* one H2 molecule on free-standing graphene with a trivacancy, dissociated and chemisorbed: r²SCAN+rVV10 (remark: bonds of the sheet break open; one such state, which may not be the lowest) centre-of-mass height above the mid-plane of the sheet 0.00 Å, radial distance of the mass center from the surface normal through the defect center 0.70 Å, Bader charge of the molecule's atoms together 0.16 e, minimum distance between H of the molecule and C of the sheet 1.08 Å, H-H distance between the molecule's formerly bonded atoms 1.824 Å, maximal single-atom displacement in the host sheet 0.40 Å
* one HCl molecule on free-standing monolayer h-BN with a 13-atom hole (the three rings about one B) whose 9 rim atoms each carry one H, in its physisorption well: r²SCAN+rVV10 centre-of-mass height above the mid-plane of the sheet 0.25 Å, radial distance of the mass center from the surface normal through the defect center 0.07 Å, acute angle between the line from the molecule's Cl to its H and the sheet's normal 24 degrees, Bader charge of the molecule 0.02 e, minimum distance between Cl of the molecule and H of the sheet 2.93 Å, H-Cl bond length in the molecule 1.280 Å
* one NO molecule on a suspended 1H-MoS2 monolayer with a MoS₆ vacancy (one Mo plus its six S neighbours), in its physisorption well: r²SCAN+rVV10 (remark: the molecule can also react with the sheet) centre-of-mass height above the mid-plane of the sheet 3.30 Å, radial distance of the mass center from the surface normal through the defect center 0.13 Å, angle between the line from the molecule's N to its O and the normal that points away from the sheet 160 degrees, Bader charge of the molecule 0.00 e, minimum distance between O of the molecule and S of the sheet 3.54 Å, minimum distance between O of the molecule and Mo of the sheet 4.14 Å